DFT-r2SCAN predicts that Ba$_{4}$AgBi$_{3}$O$_{12}$ in Im$\bar{3}$m has a states at the Fermi level per eV per atom of its element (Ag 4d) of 0.46, a states at the Fermi level per eV per atom of its element (Ba 5d) of 0.001, a states at the Fermi level per eV per atom of its element (Bi 6s) of 0.036, a states at the Fermi level per eV per atom of its element (Bi 6p) of 0.006 and a states at the Fermi level per eV per atom of its element (O 2p) of 0.072.

DFT-r2SCAN gives Sc$_{2}$HfN$_{2}$ in R$\bar{3}$m a states at the Fermi level per eV per atom of its element (Sc 3d) of 0.63, a states at the Fermi level per eV per atom of its element (Hf 5d) of 0.28 and a states at the Fermi level per eV per atom of its element (N 2p) of 0.077.

DFT-r2SCAN gives NbV2Pd9 in P4/mmm a states at the Fermi level per eV per atom of its element (Nb 4d) of 0.51, a states at the Fermi level per eV per atom of its element (V 3d) of 1.53 and a states at the Fermi level per eV per atom of its element (Pd 4d) of 0.19.

DFT-r2SCAN predicts that V$_{3}$Zn in Cmmm has a states at the Fermi level per eV per atom of its element (V 3d) of 0.93 and a states at the Fermi level per eV per atom of its element (Zn 3d) of 0.017.

DFT-r2SCAN gives Sr$_{12}$RhPd$_{6}$ in R$\bar{3}$ a states at the Fermi level per eV per atom of its element (Sr 4d) of 0.51, a states at the Fermi level per eV per atom of its element (Rh 4d) of 0.14 and a states at the Fermi level per eV per atom of its element (Pd 4d) of 0.061.

DFT-r2SCAN gives Ba$_{4}$Nb$_{3}$O$_{12}$ in P6$_{3}$mc a states at the Fermi level per eV per atom of its element (Ba 5d) of 0.028, a states at the Fermi level per eV per atom of its element (Nb 4d) of 0.003 and a states at the Fermi level per eV per atom of its element (O 2p) of 0.53.

DFT-r2SCAN gives TiFe2P2 in P-3m1 a states at the Fermi level per eV per atom of its element (Ti 3d) of 0.79, a states at the Fermi level per eV per atom of its element (Fe 3d) of 1.00 and a states at the Fermi level per eV per atom of its element (P 3p) of 0.11.

DFT-r2SCAN predicts that CrNb$_{3}$S$_{6}$ in P6$_{3}$22 has a states at the Fermi level per eV per atom of its element (Cr 3d) of 0.35, a states at the Fermi level per eV per atom of its element (Nb 4d) of 0.20 and a states at the Fermi level per eV per atom of its element (S 3p) of 0.043.

DFT-r2SCAN predicts that Mg$_{5}$Rh$_{2}$ in R$\bar{3}$m has a states at the Fermi level per eV per atom of its element (Rh 4d) of 0.20.

DFT-r2SCAN predicts that Rh$_{2}$Pt$_{3}$Cu$_{3}$ in Immm has a states at the Fermi level per eV per atom of its element (Rh 4d) of 1.05, a states at the Fermi level per eV per atom of its element (Pt 5d) of 0.48 and a states at the Fermi level per eV per atom of its element (Cu 3d) of 0.22.

DFT-r2SCAN predicts that MnNi$_{2}$Au in P4/mmm has a states at the Fermi level per eV per atom of its element (Mn 3d) of 0.11, a states at the Fermi level per eV per atom of its element (Ni 3d) of 1.08 and a states at the Fermi level per eV per atom of its element (Au 5d) of 0.19.

DFT-r2SCAN predicts that Ca$_{3}$Cu$_{2}$Zn$_{7}$ in R$\bar{3}$m has a states at the Fermi level per eV per atom of its element (Ca 3d) of 0.70, a states at the Fermi level per eV per atom of its element (Cu 3d) of 0.097 and a states at the Fermi level per eV per atom of its element (Zn 3d) of 0.008.